Simulation summary

Compound & Symmetry & Theory & Volume [Å³ per atom] \\
\hline
CdHgZn2Te3Se & Pm & PET-MAD-S 1.6 (machine-learned potential) & 30.3 \\
Ga2Al2TeSe5 & P1 & HSE & 26.3 \\
orthorhombic La₃Ni₃Ge₂ & Cmcm & r2SCAN+rVV10 & 21.8 \\
In3GaTe2Se2 & Cm & rev-vdW-DF2 & 31.5 \\
monoclinic Sc₂Co₂Si & C2/c & GGA-PBEsol & 14.7 \\
Ta2NbMo5 & I4/mmm & r²SCAN & 16.4 \\
Mg5La2Sc & I4/mmm & GGA-PBEsol & 25.9 \\
monoclinic ZrCoZn & P2₁/m & r²SCAN & 15.2 \\